Computed values

Hf2ZrTiO8 (space group P-42m) by DFT-PBEsol (remark: doubtful) → me* 1.94 m0
Pb2SnTiO6 (space group P4/mmm) by vdW-DF2 (remark: doubtful) → me* 0.75 m0
rock-salt potassium iodide, under 1.5 GPa by DFT (LDA) → me* 0.29 m0 [measured: KI (Fm-3m) at ambient pressure: electron mass 0.536 m_e (polaron mass, cyclotron resonance)]
BaSi6N8 (space group Imm2), (100)-plane biaxial strain: +1%, cell clamped out of plane by DFT-r2SCAN → me* 1.04 m0
magnesium metagermanate (MgGeO3) (space group C2/m), under uniaxial strain of -0.75% in the [100] direction by DFT-PBE → me* 0.34 m0
HfSn3O8 (space group Cmmm) by DFT-PBEsol → me* 0.19 m0
ZrSi3O8 (space group Fmm2), (100)-plane biaxial strain: +3%, cell clamped out of plane by GLLB-SC → me* 1.19 m0
Cd3MgS3Se (space group R3m) by PBEsol+U → me* 0.14 m0
sodium bismuth fluoride (NaBiF4) (space group R-3m) by PBE+D3 (remark: doubtful) → me* 1.26 m0
ScYAlN3 (space group I4mm) by DFT (LDA) → me* 0.20 m0
cubic lead hafnate by DFT (LDA) → me* 0.27 m0
sinoite (disilicon dinitride oxide), (001)-plane biaxial strain: -2.4%, cell clamped out of plane by DFT-r2SCAN → me* 0.46 m0
cubic potassium niobate, under uniaxial strain of -2.4% in the [111] direction by rev-vdW-DF2 (remark: doubtful: the result may have an error that comes from the set-up or the analysis) → me* 0.38 m0
ScAl3N4 (space group Cm), -1% (100) biaxial strain by GLLB-SC → me* 0.35 m0
CsNaPb2Br6 (space group P4/mmm) by DFT-PBE → me* 0.21 m0
In3AlO6 (space group R3) by DFT-PBEsol → me* 0.20 m0